Computed values

Within DFT (r2SCAN), cubic Sc12Co6Zn (space group Im-3) is found to have an elastic tensor component C11 of 105 GPa, an elastic tensor component C12 of 56.3 GPa and an elastic tensor component C44 of 38.9 GPa.
monoclinic Sc2Ta3Ge4 (space group P2_1/c) was studied in DFT (r2SCAN), where its ρλ product along the least favorable axis equals 31.3 ×10⁻¹⁶ Ω m².
Within DFT (r2SCAN), Li4(O2)9 (space group P21/c) is found to have a ⟨q_Bader⟩(Li) of 0.91 e and a ⟨q_Bader⟩(O) of -0.20 e.
tetragonal Ti4Co5Al (space group P4/mmm) was studied in DFT (r2SCAN), where its Drude plasma frequency equals 3.79 eV, its root-mean-square Fermi velocity equals 3.90 ×10⁵ m/s, its resistivity–mean free path product (ρλ) equals 14.1 ×10⁻¹⁶ Ω m², its lowest plasma frequency ω_p equals 3.19 eV, its maximum plasma frequency equals 4.06 eV and its resistivity × MFP along the best axis equals 12.2 ×10⁻¹⁶ Ω m².
Within DFT (r2SCAN), monoclinic La8Sn2Si (space group C2/m) is found to have a net magnetization of 0.030 T and a spin polarization at E_F of 10 %.
Within DFT (r2SCAN), tetragonal ZrTaSn (space group P4/nmm) is found to have a Ta–Ta nearest-neighbor distance of 2.83 Å, a shortest Ta–Sn bond length of 2.90 Å and a shortest Zr–Sn bond length of 2.93 Å.
monoclinic RbCd3Cl7 (space group C2/m) was studied in r2SCAN+rVV10, where its m_e*[010] equals 0.34 m₀, its electron effective mass m_e* at 11° to [10−1] equals 0.42 m₀ and its electron effective mass m_e* at 7° to [101] equals 0.47 m₀.
Within DFT (r2SCAN), hexagonal Sc2MnCo3 (space group P6_3/mmc) is found to have a bare intraband plasma frequency ħω_p of 3.10 eV, an energy of the lowest plasmon mode of 14.41 eV, a Q_LSP (−ε′/ε″) at 633 nm of 0.12, an opaque-surface solar absorptance α_sol of 39 %, a visible transmittance T_vis at a film thickness of 10 nm of 20 % and a width of the photon-energy range with hyperbolic dispersion of 0.00 eV.
Within DFT (r2SCAN), rhombohedral LaHfN2 (space group R-3m) is found to have a shear modulus G of 125 GPa, a Young's modulus of 309 GPa, a Poisson's ratio of 0.24, a density of 10 g/cc, a B of 194 GPa and a universal anisotropy index A^U of 0.08.
Within DFT (r2SCAN), orthorhombic SrSc2O4 (space group Cmcm) is found to have a 3d orbital population per Sc atom (occupied states) of 1.2, a Sc 3d-band center vs. VBM (occupied states) of -2.19 eV, a 2p orbital population per O atom (occupied states) of 5.1 and an O 2p-band center vs. VBM (occupied states) of -1.69 eV.
hexagonal Ba5Ga3Al2Sn (space group P-6m2) was studied in DFT (r2SCAN), where its Drude plasma frequency equals 1.90 eV, its root-mean-square Fermi velocity equals 3.32 ×10⁵ m/s, its resistivity–mean free path product (ρλ) equals 48.8 ×10⁻¹⁶ Ω m², its lowest plasma frequency ω_p equals 1.53 eV, its maximum plasma frequency equals 2.47 eV and its resistivity × MFP along the best axis equals 33.0 ×10⁻¹⁶ Ω m².
Within DFT (r2SCAN), Ti2PdC (space group R3m) is found to have an interband contribution to ε_2 at 3 eV of 15 and an interband contribution to ε_2 at 5 eV of 12.
Eu2IrGa3 (space group P63/mmc) was studied in DFT (r2SCAN), where its reflectance dip wavelength equals 410 nm and its dip reflectance equals 43 %.
tetragonal Ba2Sc2O5 (space group P4/mmm) was studied in DFT (r2SCAN), where its density of states effective mass for electrons equals 0.74 m₀, its electron effective density of states (Nc) at 300 K equals 1.6e+19 cm^-3, its energy separation between the two lowest conduction bands equals 2.98 eV, its hole mass equals 1.5 m₀, its m_h* (DOS) equals 2.7 m₀ and its effective density of states at the valence band edge at 300 K equals 1.1e+20 cm^-3.
tetragonal Y5PtZn4 (space group P4/mmm) was studied in DFT (r2SCAN), where its N(E_F) with SOC equals 0.75 per eV per atom and its cohesion energy calculated with SO coupling equals 3.71 eV atom⁻¹.
cubic TiRhCuGa (space group F-43m) was studied in DFT (r2SCAN), where its average Bader volume per Ti atom equals 9.6 Å³, its average Bader volume per Rh atom equals 19.1 Å³, its average Bader volume per Cu atom equals 13.2 Å³ and its average Bader volume per Ga atom equals 13.3 Å³.
Within r2SCAN+rVV10, C10H8MnN14 (space group P-1) is found to have a shear modulus G of 5.8 GPa, a Young's modulus of 15.5 GPa, a Poisson's ratio of 0.33, a density of 1.73 g/cc, a B of 14.2 GPa and a universal anisotropy index A^U of 1.5.
CaAg4F7 (space group P-1) was studied in DFT (r2SCAN), where its highest spin moment in any atom-centred sphere equals 0.30 Bohr magnetons.
monoclinic RbLiInI3 (space group P2_1/m) was studied in r2SCAN+rVV10, where its formation energy per atom equals -1.16 eV atom⁻¹.
1T-MnSe2 was studied in r2SCAN+rVV10, where its ρλ product along the least favorable axis equals 32.9 ×10⁻¹⁶ Ω m² and its transport spin polarization equals 81 %.
monoclinic KV5S8 (space group Cm) was studied in DFT (r2SCAN), where its calculated band gap equals 0.28 eV.
Within DFT (r2SCAN), hexagonal Ni6Sb2P (space group P-62m) is found to have a reflectance at a wavelength of 450 nm of 53 %, a reflectance at a wavelength of 550 nm of 59 %, a reflectance at a wavelength of 633 nm of 59 % and a reflectance at a wavelength of 650 nm of 59 %.
Within r2SCAN+U, trigonal Cs3Ca2PuCl9 (space group P-3m1) is found to have a net magnetization of 0.14 T.
hexagonal La3GaCrS7 (space group P6_3) was studied in DFT (r2SCAN), where its 3d orbital population per Cr atom (occupied states) equals 4.8, its Cr 3d-band center vs. VBM (occupied states) equals -2.49 eV, its 3p orbital population per S atom (occupied states) equals 4.7 and its S 3p-band center vs. VBM (occupied states) equals -3.72 eV.